{"formula": "Mg2ScPd3", "sg": "P4/mmm, no. 123", "xc": "GGA-PBEsol", "lowest zone-centre optic mode frequency (negative when imaginary) [cm⁻¹]": 89.71, "phonon resistivity ρph perpendicular to c at T = 300 K [μΩ·cm]": 8.932, "300 K lattice-scattering resistivity along c [μΩ·cm]": 6.858, "λ": 0.255, "electron mean free path at 300 K [nm]": 13.20}
{"formula": "HfCuGaAl", "sg": "Pmmm, no. 47", "xc": "N12", "lowest zone-centre optic mode frequency (negative when imaginary) [cm⁻¹]": 97.77}
{"formula": "Y4Se3STe2", "sg": "C2, no. 5", "xc": "HISS", "calculated E_gap [eV]": 2.7}
{"formula": "ScIr2Ga", "sg": "Fm-3m, no. 225", "xc": "r²SCAN", "formation energy from the elements [eV per atom]": -0.9}
{"formula": "Ca2Pt5AuAl4", "sg": "Cmmm, no. 65", "case": "-0.75% strain applied along the [001] axis", "xc": "WC", "average volume per atom [Å^3/atom]": 18}
{"formula": "BaCrNiAs2", "sg": "I-4m2, no. 119", "case": "(100) biaxial strain, ε = +1.2%", "xc": "r²SCAN", "remark": "doubtful; without LO-TO splitting", "highest phonon wavenumber at q = 0 (without LO–TO splitting) [cm⁻¹]": 280}
{"formula": "Ba6In2ON", "sg": "Fm-3m, no. 225", "xc": "DFT-LDA", "bulk elastic modulus [GPa]": 40}
{"formula": "Sc3SeO2", "sg": "Immm", "xc": "HSE", "calculated E_gap [eV]": 0.0}
{"formula": "SrBe2P2", "sg": "P-3m1", "xc": "BEEF-vdW", "average volume per atom [Å^3/atom]": 17}
{"formula": "barium diazenide", "sg": "I4/mmm, no. 139", "case": "in the unit cell of SrN2", "xc": "DFT-LDA", "density of states within about 0.2 eV of the Fermi energy [states/eV per atom]": 0.445, "mean magnitude of the group velocity on the Fermi surface [10⁵ m/s]": 7.023}
{"formula": "LuOH", "sg": "R-3m", "xc": "HSE", "calculated lowest direct bandgap [eV]": 4.922, "mh* (harmonic average over directions) [m_e]": 0.811, "Voigt–Reuss–Hill shear modulus [GPa]": 63.82, "Young's modulus (Voigt–Reuss–Hill average) [GPa]": 163.3, "stiffness matrix element C11 [GPa]": 227.8, "stiffness matrix element C12 [GPa]": 100.1}
{"formula": "Sn7Ge6Pb3", "sg": "Pm, no. 6", "xc": "r²SCAN", "density of states within about 0.4 eV of the Fermi energy [states/eV per atom]": 0.100}
{"formula": "HgCd2ZnTe4", "sg": "I-4, no. 82", "xc": "PET-MAD-S 1.6 (machine-learned potential)", "stiffness matrix element C44 [GPa]": 22.31, "polycrystalline Poisson's ratio ν (Hill average)": 0.328, "polycrystalline longitudinal sound velocity [km s⁻¹]": 3.147, "polycrystalline transverse sound velocity [km s⁻¹]": 1.591, "Debye temperature derived from elastic moduli [K]": 164.8}
{"formula": "full-Heusler Co2MnGa", "case": "-0.8% strain applied along the [110] axis", "experiment": "unstrained Co2MnGa (cubic Heusler, Fm-3m): saturation moment per atom = 1.01 μB", "xc": "HSE", "net magnetization [μB per atom]": 1.9}
{"formula": "Ca2AgSn", "sg": "Fm-3m", "xc": "r²SCAN", "remark": "without LO-TO splitting", "highest phonon wavenumber at q = 0 (without LO–TO splitting) [cm⁻¹]": 188}
{"formula": "VGeAs", "sg": "I4mm, no. 107", "xc": "N12", "average volume per atom [Å^3/atom]": 14}